one-shot HSE06 on r2SCAN+rVV10 orbitals and geometries run on a free-standing (100) film of 3 cation layers cut from antipolar orthorhombic (Pbca) HfO2, indexed on a 10.0 × 5.2 × 5.0 Å cell, bare (remark: not checked against measurements; it may have no barrier to the lower form; only metastable) finished: E_surf (mean of both faces) = 2.25 J/m^2, total energy relative to the bulk m-phase (P21/c) = 1290.3 meV per cation
r2SCAN+rVV10 run on polar o-phase (Pca21) ZrO2 (010) film with 6 layers of metal ions and vacuum on both sides, polar axis along c, under -3% biaxial strain, clean surfaces (remark: not checked against measurements) finished: E_surf (mean of both faces, relative to the equally strained crystal) = 2.13 J/m^2, energy relative to the unstrained bulk monoclinic (P21/c) phase = 671.0 meV per cation, excess energy of the equally strained parent bulk over the zero-strain bulk monoclinic polymorph (P21/c) = 111.9 meV per cation, absolute electrostatic potential energy difference between the vacuum regions on either side of the slab = 0.03 eV
HSE06 on r2SCAN+rVV10 geometries run on a free-standing (100) film of 6 cation layers cut from antipolar orthorhombic (Pbca) Hf0.5Zr0.5O2, indexed on a 10.0 × 5.2 × 5.1 Å cell, Hf and Zr in alternate planes, at +1.5% biaxial strain, bare (remark: not checked against measurements) finished: E_surf (mean of both faces, relative to the equally strained crystal) = 1.75 J/m^2, energy relative to the unstrained bulk monoclinic (P21/c) phase = 574.4 meV per cation, excess energy of the equally strained parent bulk over the zero-strain bulk monoclinic polymorph (P21/c) = 78.1 meV per cation, absolute electrostatic potential energy difference between the vacuum regions on either side of the slab = 0.00 eV